GFN1-xTB (tight binding) gives Mo4S3Se4Te in P3m1, no. 156 (remark: doubtful: it relaxed to a cell whose proportions differ from the given one's by over 8%) a direction-averaged hole mass mh (harmonic mean) of 1.059 m0, an arithmetic mean of the Voigt and Reuss shear moduli of 26.88 GPa, a Young's modulus (Voigt–Reuss–Hill average) of 68.66 GPa, an elastic stiffness coefficient c11 of 137.8 GPa and an elastic stiffness coefficient c12 of 25.39 GPa.
DFT (r2SCAN) gives Nb2O6Pb in R3, no. 146 (-1% biaxial strain in the (0001) plane) (remark: doubtful) a direction-averaged hole mass mh (harmonic mean) of 2.018 m0, a strain energy of 2.374 meV/atom and an average of the two in-plane principal stresses (tension taken as positive) of -2.335 GPa.
DFT (PBEsol) predicts that O5Ta2 in Pmmn, no. 59 (on the lattice of V2O5) has a direction-averaged hole mass mh (harmonic mean) of 1.881 m0.
DFT (r2SCAN) predicts that ilmenite NaO3Sb (+1% biaxial strain in the (0001) plane, other dimensions held) has a direction-averaged hole mass mh (harmonic mean) of 4.522 m0, a strain energy of 2.460 meV/atom and an average of the two in-plane principal stresses (tension taken as positive) of 3.036 GPa.
DFT (LDA) predicts that GeBiSbS4 in R3m (remark: doubtful: the gap is so narrow that the bands may be inverted) has a direction-averaged hole mass mh (harmonic mean) of 0.266 m0.
DFT (PBEsol) gives orthorhombic La2O7Ti2 in Cmc21, no. 36 (+1% biaxial strain in the (001) plane) (remark: doubtful) a direction-averaged hole mass mh (harmonic mean) of 3.796 m0.
DFT (PBEsol) gives Na2Li3F5 in I4/mmm (+1.5% biaxial strain in the (001) plane) (remark: doubtful) a direction-averaged hole mass mh (harmonic mean) of 3.351 m0.
DFT (PBEsol) predicts that Pb3Ti2SnO9 in Cm (+1.5% shear strain between [001] and [010]) (remark: doubtful) has a direction-averaged hole mass mh (harmonic mean) of 0.587 m0.